Computed values

According to PW6B95-D3(BJ)//ωB97X-D3(BJ), the reactant-side complex (gas-phase ligand exchange, AlF₃ + Al(CH₃)₃ → Al(CH₃)F₂ + Al(CH₃)₂F) (singlet state) (remark: not checked against measurements) has an enthalpy minus the summed enthalpies of the isolated reactants, all at 298 K of -67.5 kJ mol⁻¹.
According to PBEsol on HSE06 geometries, Ti on Hf's site in monoclinic HfO2 in P21/c (charge -2, spin 1, about C1 symmetry, nucleus: O with 3 Hf at 2.09 to 2.18 Å and 1 Ti at 2.29 Å, 2.29 Å from the atom with the most spin) has a ¹⁷O isotropic hyperfine coupling constant of 2.02 MHz, a ¹⁷O anisotropic hfi parameter (A∥ − a)/2 of 0.61 MHz, a quadrupolar coupling constant χ of oxygen-17 of -0.83 MHz and a spin-up minus spin-down electron count in the atom's Voronoi cell of 0.030 electrons.
At the r2SCAN level, InGaZnO4 (R3m) with Sb on 11.1% of the Zn sites (1.4×10²¹ cm⁻³) (crystal with Ga and Zn in separate layers, periodic array of neutral dopants, at the undoped r2SCAN lattice, no spin-orbit coupling) (remark: not checked against measurements) shows a zone-folding-corrected Fermi velocity ratio v_F(doped)/v_F(undoped band) of 0.90, an unfolded spectral weight at the Fermi level of 80 %, a relative Sb weight in the band's Fermi-surface states of 3.9 % and a pre-doping band weight on the replaced atom at E_F of 0.8 %.
According to r²SCAN with semicore states, an O atom (bonded to 2 In and 1 Ga at 1.82 to 2.20 Å) in amorphous InGaZnO4 (cooled at 270 K/ps) (defect-free, quenched sample 2) (remark: such values missed their lab check; a learned potential made the glass) has a ¹⁷O quadrupolar coupling constant C_Q of 5.57 MHz.
According to HSE06, Sb substituting for Zn in wurtzite zinc oxide in P6₃mc (charge state +1) has a d_NN(Sb–O) of 2.02 angstrom, a Sb–O stretching force constant for the nearest O atom of 12.2 eV/Å², an interatomic distance r(Sb–O) to the 2nd through 3rd closest O atoms of 2.09 angstrom, a radial force constant k_r between Sb and each of the 2nd to 3rd closest neighbouring O atoms of 7.6 eV/Å², a Sb–O distance (4th nearest O atom) of 2.15 angstrom and a spring constant along the line from antimony to the 4th closest oxygen atom of 5.2 eV/Å².
At the ωB97M-V//ωB97X-D3(BJ) level, gaseous WSCl (name: chlorosulfidotungsten) shows a W 5d character of the orbital vacated on vertical ionization of 59 %, a W 6s character of the orbital vacated on vertical ionization of 20 %, a S 3p character of the orbital vacated on vertical ionization of 11 %, a Cl 3p character of the orbital vacated on vertical ionization of 7 % and a √⟨r²⟩ of the orbital emptied upon vertical ionization of 1.6 angstrom.
At the optB88-vdW//rev-vdW-DF2 level, the reaction SiClOC(CH3)(CHC(CH3)(O))* → SiOC(CH3)(CHC(CH3)(O))* + Cl* on Ni/Si-terminated NiSi(010) (axes b < a < c) (remark: the same calculation in rev-vdW-DF2 missed its lab check) shows an E_a from the adsorbed reactant of 0.69 eV.
At the LAK on r²SCAN geometries level, an O atom (neighbours Ga at 1.80 Å (which has 3 O), In at 2.11 Å (5 O), In at 2.11 Å (5 O); 3.14 Å from the defect) at an O vacancy (charge +1; the missing O was bonded to 3 In and 1 Ga; nearest metals Ga at 1.9 Å, In at 2.3 Å, In at 2.5 Å, In at 2.8 Å and In at 3.5 Å) in amorphous indium gallium zinc oxide with an atomic ratio of In:Ga:Zn = 10:1:1 (remark: not checked against measurements; a learned potential made the glass; this form is never the stable one in HSE06) shows a ¹⁷O a_iso of -42.9 MHz, a ¹⁷O HFC tensor principal value of least magnitude of -35.2 MHz, a principal ¹⁷O HFCC (middle in magnitude) of -35.5 MHz and a principal ¹⁷O hyperfine coupling constant of largest magnitude of -58.0 MHz.
At the HSE06-D3(BJ)//r²SCAN+rVV10 level, the reaction N-H* + Sn(NMe2)4 → N-Sn(NMe2)3* + HNMe2 (first ligand exchange) on NH₂/NH-terminated β-Si₃N₄(0001) (6.0 NH₂ nm⁻², 6.0 NH nm⁻²) (in-plane supercell area 1.50 nm²) (remark: r2SCAN+rVV10 missed its lab check on barriers; a higher saddle may lie on the way) shows a ΔE‡ (from the adsorbed state) of 1.09 eV, a ΔE_TS with reactants at infinite separation as reference of 0.13 eV and an activation energy of the reverse reaction starting from the adsorbed products of 0.42 eV.
According to ωB97M(2)//PBE0-D3(BJ), the gas-phase reaction NHF2 → NF2 + H (remark: not checked against measurements) has a bond dissociation enthalpy at 298 K of 306.3 kJ mol⁻¹.
According to r²SCAN+rVV10, the reaction Si-C + NH3 → Si-NH2 + H-C of one molecule with one Si-C bond in amorphous SiBCN with 8% H (modelled as Si28B24N54C8H10) (at one 1.81 Å bond picked as typical, with the attacked Si bonded to 2 N and 2 C, and the leaving C to 2 B and 2 Si at angles of 81°, 104° and 132° to the bond, at the transition state) (remark: the glass is a bond-switching model; other bonds change too; the attacked bond doesn't fully break) has an imaginary frequency ν‡ with the rest of the glass network frozen of 339 cm^-1, a Si–C distance (attacked atom to leaving atom) of 1.95 angstrom, a d(Si–N) between the attacked atom and the N from the molecule of 1.94 angstrom, a N(molecule)–H(transferred) distance of 1.59 angstrom and a distance between the leaving C and the transferred H of 1.15 angstrom.
At the r2SCAN level, an In atom (bonded to 5 O at 2.04 to 2.21 Å) in amorphous indium gallium zinc oxide with an atomic ratio of In:Ga:Zn = 3:1:2 (sample 6, generated by quenching, no defect introduced) (remark: such values missed their lab check, which had only other elements; a learned potential made the glass) shows an indium-115 quadrupolar coupling C_Q of -336 MHz and an electric field gradient asymmetry parameter of 0.72.
At the r²SCAN-D4//ωB97X-D3(BJ) level, the gas-phase dissociative electron attachment e⁻ + GaMe2(NEtMe) → GaMe(NEtMe) + CH3⁻ (remark: not checked against measurements) shows a thermodynamic energy threshold E_thr at 0 K of 3.14 eV.
At the HSE06 level, Al substituting for Si in zinc-blende GeSi (ordered host, defect in charge state -1) shows an isotropic on-site force constant of Al of 11.5 eV/Å².
At the HSE06 level, Ag on Ga's site in wurtzite GaN in P63mc (in its lowest form at each charge) (remark: not checked against measurements) shows a (0/-1) CTL above the VBM of 1.28 eV, a d(E_T − E_V)/dp, 0/-1 level of 4 meV/GPa and a pressure coefficient of the depth of the (0/-1) charge transition level below the conduction band edge of 34 meV/GPa.
According to r2SCAN, a Ga atom (neighbours O at 1.85, 1.86, 1.88 and 2.28 Å; H at 1.66 Å; nearest metal Ga at 2.87 Å; 1.66 Å from the defect) at an O vacancy holding two H (charge 0; as two H on metals; the missing O was bonded to 1 In, 2 Ga and 1 Zn; nearest metals Zn at 1.9 Å, Ga at 2.0 Å, In at 2.2 Å, Ga at 3.0 Å and Ga at 3.2 Å) in amorphous indium gallium zinc oxide with an atomic ratio of In:Ga:Zn = 1:2:1 (remark: such values missed their lab check; a learned potential made the glass; includes a lasting rearrangement of the glass) has a ⁷¹Ga quadrupole coupling C_Q (eQV_zz/h) of 8.7 MHz and an electric field gradient asymmetry parameter of 0.56.
According to r²SCAN+rVV10, polar o-HfO₂ with 3.12% of the cations replaced by Sr and 1.56% of the O sites left vacant as compensation ((001) epitaxial film, -2% biaxial strain, alloy modeled by one Hf₃₁SrO₆₃ SQS) has a volume per cation of 32.46 Å³, a mean polar shift of the anions from ideal fluorite positions of 0.297 angstrom and a (σ_xx + σ_yy)/2 with z along the plane normal, tensile positive of -9.9 GPa.
According to HSE06, C substituting for Ga in zinc-blende gallium arsenide (charge state +1) has a radial distance R of the 4 nearest As atoms from C of 2.11 angstrom and a C–As bond-stretching stiffness for each of the 4 As atoms closest to C of 4.6 eV/Å².
According to scalar-relativistic r²SCAN, a neutral C atom interacting with a neutral Kr atom in vacuum (most stable electronic state found within the spin-unrestricted approach) has a net number of unpaired electrons at 0.125 Å of 2, a net number of unpaired electrons at 0.15 Å of 2, a net number of unpaired electrons at 0.2 Å of 0.00, a net number of unpaired electrons at 0.25 Å of 0.00, a net number of unpaired electrons at 0.3 Å of 2 and a net number of unpaired electrons at 0.35 Å of 4.
According to HSE06 on r²SCAN geometries, an O atom (of a hydroxyl; neighbours In at 2.08 Å (which has 6 O), In at 2.18 Å (5 O), Zn at 2.27 Å (5 O); H at 1.010 Å; 1.01 Å from the defect) at interstitial H (charge +1; as a hydroxyl; nearest metals Zn at 2.5 Å, Zn at 2.5 Å, In at 2.5 Å, Ga at 2.8 Å and Ga at 2.8 Å) in amorphous indium gallium zinc oxide with an atomic ratio of In:Ga:Zn = 4:2:3 (remark: such values missed their lab check; a learned potential made the glass) has a ¹⁷O quadrupolar coupling constant C_Q of 4.86 MHz and an electric field gradient asymmetry parameter of 0.55.
At the DD-r²SCAN level, Sn substituting for Si in sinoite (disilicon dinitride oxide) (net magnetization 0 μB (q = 0), 1 μB (q = -1)) (remark: one charge is never the lowest (negative U)) shows a (0/-1) CTL above the VBM of 6.02 eV and a (0/-1) CTL below the CBM of 2.02 eV.
According to r²SCAN+rVV10, the reaction O-H* + APTES → O-Si(OEt)2(C3H8N)* + EtOH (APTES = (3-aminopropyl)triethoxysilane) on methylated a-SiO₂ representing SiOCH, with surface densities of 2.8 nm⁻² for Si-CH₃ and 1.4 nm⁻² for OH (in-plane cell area 1.45 nm²) (remark: not checked against measurements; one patch of a glass that a learned potential made; the slab may have a lower form) has an energy change of reaction from isolated reactants to adsorbed products of -1.07 eV, a ΔE_rxn (separated reactants → separated products) of -0.53 eV, a net reaction energy with reactants and products at infinite separation and the surface annealed of -0.85 eV and a gaseous product desorption energy of 0.53 eV.
According to ωB97M-V//ωB97X-D3(BJ), gaseous IrCp(OH2) (name: aqua(cyclopentadienyl)iridium) (remark: a ground state's spin is unsure) has a GS spin multiplicity of 3.
According to vdW-DF2, ClF3 adsorbed on bare CoSi2(111), ending in a Si-Co-Si trilayer (coverage 0.91 per nm², reacted: split into Cl (on Si) and 3 × F (on Si), 3 Cl-F bonds opened) (remark: not checked against measurements; the slab relaxes otherwise than in r2SCAN+rVV10; distant slab atoms move, so it may depend on the cell's size) has an E_ads for reactive adsorption from the gas phase (negative if exothermic) of -11.63 eV.